First-principles data

1. VZn7 (Fm-3m), Hf substituting for V, 1 in 4: r2SCAN meta-GGA substitution energy E$_{sub}$ -0.11 eV
2. tetragonal Al$_4$PtIr$_3$ (P4/mmm), $\mathrm{H_{i}}^{0}$ center, 32-atom cell, from the pure elements: optB88-vdW (remark: doubtful: it includes the strain energy of another functional's geometry) energy of formation 1.55 eV
3. tetragonal Cu$_2$Pt$_9$Ti (P4/mmm): r2SCAN meta-GGA electronic DOS in a window of about ±0.4 eV centered on the Fermi energy 0.843 states/eV per atom
4. cubic Ba$_2$As (Fm$\bar{3}$m): WC (remark: doubtful: it includes the strain energy of another functional's geometry) ΔE$_f$ -0.89 eV atom⁻¹
5. wurtzite magnesium selenide, $\mathrm{Sb_{Se}}$ center, 1 in 24: AM05 (remark: doubtful: it includes the strain energy of another functional's geometry) substitution energy E$_{sub}$ 3.49 eV
6. YB6 (Pm-3m), Mg substituting for Y, 1 in 8: r2SCAN meta-GGA substitution energy E$_{sub}$ 2.90 eV
7. rhombohedral Al$_4$CdP$_4$Se (R3m), $\mathrm{V_{Al}}^{0}$ center (site 4 of 4), 40-atom cell, from the pure elements: SevenNet-l3i5+D3(BJ) (machine-learned potential) energy of formation 4.37 eV
8. tetragonal YBa$_2$O$_3$F (P4/nmm): r2SCAN+D3(BJ) ΔE$_f$ -3.53 eV atom⁻¹
9. FeIr3 (Pm-3m), Mo substituting for Fe, 11.1% Mo: DFT (PBEsol) electronic DOS in a window of about ±0.4 eV centered on the Fermi energy 1.160 states/eV per atom, spin polarization P close to the Fermi level 13.05 %, cell spin magnetic moment 22.61 μ_B, maximum site-projected spin moment 2.623 μ_B
10. triclinic CuClI (P$\bar{1}$): SevenNet-0 (machine-learned potential) ΔE$_f$ -0.43 eV atom⁻¹
11. orthorhombic AuPd(100) (Pmma), 11.7 Å film: HSE06 hybrid DFT electronic DOS in a window of about ±0.2 eV centered on the Fermi energy 0.413 states/eV per atom
12. hexagonal Al$_3$TiZr$_2$ (P6$_3$/mmc): PET-MAD-S 1.6 (machine-learned potential) bulk modulus B$_0$ 102 GPa
13. RuPd5GeSi2 (Amm2), neutral Si vacancy, 36-atom cell: r2SCAN meta-GGA electronic DOS in a window of about ±0.4 eV centered on the Fermi energy 0.467 states/eV per atom
14. trigonal ordered Sn$_{0.4375}$Ge$_{0.375}$Si$_{0.1875}$ (P3m1), $\mathrm{As_{Sn}}$ center (site 5 of 7), 1 in 21: r2SCAN meta-GGA electronic DOS in a window of about ±0.4 eV centered on the Fermi energy 0.184 states/eV per atom
15. tetragonal LuSi$_2$NbO$_8$ (I$\bar{4}$), $\mathrm{V_{Si}}^{0}$ center (site 2 of 2), 48-atom cell: DD-r2SCANH (remark: doubtful) calculated widest band gap in the vicinity of the Fermi level 3.538 eV
16. MgCaS$_2$, thin (001)-oriented layer, about 8 Å thick (on the ordered crystal's own axes), with Cd for the outermost Mg: DFT (PBEsol) calculated direct gap E$_g$,dir 2.194 eV
17. monoclinic ordered Ta$_{2.5}$Nb$_{0.5}$Te$_4$ (Pm): DFT (PBEsol) ΔE$_f$ -0.35 eV atom⁻¹
18. cubic RhAgRb$_2$Cl$_6$(110) (Fm$\bar{3}$m), 14.0 Å film: r2SCAN meta-GGA ionization energy 6.23 eV
19. monoclinic ordered Mg0.5Zn0.5Te0.125S0.125Se0.75 (Cm): DFT (PBEsol) mean separation ⟨d⟩ between sulfur and its 4 closest neighbors 2.411 angstrom, mean separation ⟨d⟩ between tellurium and its 4 closest neighbors 2.649 angstrom
20. tetragonal Al$_3$Fe$_4$B$_2$ (P4/mmm), $\mathrm{Si_{Al}}$ center (next to 2 Al, 4 B and 8 Fe), 1 in 12: OFR2 electronic DOS in a window of about ±0.4 eV centered on the Fermi energy 0.410 states/eV per atom
21. rhombohedral molybdenum disulfide, $\mathrm{Sb_{S}}$ center (site 2 of 2), 1 in 32: r2SCAN+D3(BJ)-ATM calculated widest band gap in the vicinity of the Fermi level 0.901 eV, calculated energy separation between the highest filled and lowest empty states 0.000 eV
22. tetragonal SnSr$_2$Ge$_2$ (P4/mbm), $\mathrm{Sr_{i}}^{0}$ center, 30-atom cell: r2SCAN meta-GGA (remark: doubtful: the cell's symmetry or starting geometry may have kept it from a lower structure) largest displacement of a host atom 0.757 angstrom
23. orthorhombic Ga$_5$Co$_6$Hf(010) (Cmmm), 12.2 Å film: PET-OMat-S (machine-learned potential) surface energy 1.37 J m-2
24. rhombohedral Ga$_5$InBAs$_7$ (R3m), $\mathrm{Cd_{In}}$ center, 1 in 4: DFT (PBEsol) (remark: doubtful) cell spin magnetic moment 0.577 μ_B, maximum site-projected spin moment 0.065 μ_B